Simulation summary

Task: estimate the r2SCAN+rVV10 result for the initially bare (0001) surface of α-Al2O3 after O → 2 F exchange at 7.3 O sites per nm² (surface area of 1.37 nm² per cell) (remark: a rebuilt layer, which a real surface needn't reach).
Answer: number of back bonds broken in the simulation cell 1

Q: What does r2SCAN+rVV10 give for a rearranged variant of OH/a-InGaZnO4 after 1.7 F-for-OH substitutions per nm² (surface area of 1.16 nm² per cell) (remark: one patch of a glass that a learned potential made)?
A: The number of back bonds broken in the simulation cell is 0.0.

Task: estimate the r2SCAN+rVV10 result for fluorinated bixbyite In2O3(111), with 3.4 bridging F per nm², after adsorbing 4.5 HF per nm² (1.78 nm² cell) (remark: a rebuilt layer, which a real surface needn't reach).
Answer: number of back bonds broken in the simulation cell 10

Q: What does r2SCAN+rVV10 give for initially unpassivated copper (111) surface with bromine adsorbed to an areal density of 6.1 atoms/nm² (surface area of 0.66 nm² per cell)?
A: The number of back bonds broken in the simulation cell is 0.0.

Task: estimate the r2SCAN+rVV10 result for a rearranged form of bare β-Ga2O3(010), after replacing 0.7 O per nm² by S (1.37 nm² cell).
Answer: number of back bonds broken in the simulation cell 0.0

Task: estimate the r2SCAN+rVV10 result for O-covered TiN(100) at a coverage of 2.8 O atoms/nm², starting from the clean surface (surface area of 0.71 nm² per cell) (remark: a rebuilt layer, which a real surface needn't reach).
Answer: number of back bonds broken in the simulation cell 2

Task: estimate the r2SCAN+rVV10 result for Cl/Si0.5Ge0.5(100)-(2×1) (one Cl per dimer atom) + 6.5 O(ads) per nm² (surface area of 1.23 nm² per cell) (remark: a rebuilt layer, which a real surface needn't reach; one random arrangement of the alloy).
Answer: number of back bonds broken in the simulation cell 9

Task: estimate the r2SCAN+rVV10 result for Ge(100) slab with O surface coverage of 3.1 atoms per square nanometre, built from the bare p(2×2) surface with buckled dimers (surface area of 1.28 nm² per cell) (remark: a rebuilt layer, which a real surface needn't reach).
Answer: number of back bonds broken in the simulation cell 5

Task: estimate the r2SCAN+rVV10 result for hydroxylated monoclinic HfO2(-111), with 2.3 terminal OH and 2.3 bridging OH per nm², after replacing 1.5 OH per nm² by F (surface area of 1.31 nm² per cell).
Answer: number of back bonds broken in the simulation cell 0.0

Q: What does r2SCAN+rVV10 give for Si(100)-(2×1), with one H on each dimer atom, after replacing 6.8 H per nm² by Cl (1.18 nm² cell)?
A: The number of back bonds broken in the simulation cell is 0.0.

Q: What does r2SCAN+rVV10 give for initially bare anatase TiO2(101), after replacing 7.8 O per nm² by 2 Cl each (1.16 nm² cell) (remark: a rebuilt layer, which a real surface needn't reach)?
A: The number of back bonds broken in the simulation cell is 12.

Q: What does r2SCAN+rVV10 give for hydroxylated m-ZrO2(-111) (4.5 bridging OH/nm²) after adsorption of 3.0 HF/nm² (surface area of 1.33 nm² per cell) (remark: a rebuilt layer, which a real surface needn't reach)?
A: The number of back bonds broken in the simulation cell is 3.

Task: estimate the r2SCAN+rVV10 result for initially unpassivated molybdenum (100) surface with fluorine adsorbed to an areal density of 30.3 atoms/nm² (surface area of 0.79 nm² per cell) (remark: a rebuilt layer, which a real surface needn't reach; its electronic state is in doubt; r2SCAN+rVV10's magnetism here may be an artefact).
Answer: number of back bonds broken in the simulation cell 24

Q: What does r2SCAN+rVV10 give for (10-10)-oriented β-phase Si3N4 with 3 Cl in place of each of 4.5 N atoms per nm² of its originally bare surface (surface area of 1.32 nm² per cell) (remark: a rebuilt layer, which a real surface needn't reach)?
A: The number of back bonds broken in the simulation cell is 17.

Task: estimate the r2SCAN+rVV10 result for initially unpassivated aluminum (111) surface with hydrogen adsorbed to an areal density of 4.8 atoms/nm² (surface area of 0.83 nm² per cell) (remark: a rebuilt layer, which a real surface needn't reach).
Answer: number of back bonds broken in the simulation cell 8

Task: estimate the r2SCAN+rVV10 result for rearranged hydroxylated h-La2O3(0001) (OH-terminated) + 3.3 adsorbed HCl/nm² (surface area of 1.20 nm² per cell) (remark: a rebuilt layer, which a real surface needn't reach).
Answer: number of back bonds broken in the simulation cell 12

Q: What does r2SCAN+rVV10 give for fluorinated wurtzite-phase ZnO(10-10) in a rearranged configuration carrying F, with O atoms replaced at an areal density of 1.5 nm⁻², each by 2 F (surface area of 1.34 nm² per cell) (remark: a rebuilt layer, which a real surface needn't reach)?
A: The number of back bonds broken in the simulation cell is 6.

Q: What does r2SCAN+rVV10 give for F-covered AlN(10-10) at a coverage of 8.6 F atoms/nm², starting from the clean surface (surface area of 0.93 nm² per cell) (remark: a rebuilt layer, which a real surface needn't reach)?
A: The number of back bonds broken in the simulation cell is 11.

Q: What does r2SCAN+rVV10 give for fluorinated rutile SnO2(110) (4.7 terminal F/nm², 4.7 bridging F/nm²) after replacement of 3.1 O/nm² with 2 F each (surface area of 1.29 nm² per cell) (remark: a rebuilt layer, which a real surface needn't reach; sensitive to the slab's thickness)?
A: The number of back bonds broken in the simulation cell is 2.

Task: estimate the r2SCAN+rVV10 result for F-covered NiAl(110) at a coverage of 13.0 F atoms/nm², starting from the clean surface (surface area of 0.92 nm² per cell) (remark: a rebuilt layer, which a real surface needn't reach).
Answer: number of back bonds broken in the simulation cell 34

Task: estimate the r2SCAN+rVV10 result for hydroxylated α-quartz SiO2(0001) with 9.7 geminal silanols per nm², after adsorption of 5.6 HF per nm² (surface area of 1.44 nm² per cell).
Answer: number of back bonds broken in the simulation cell 0.0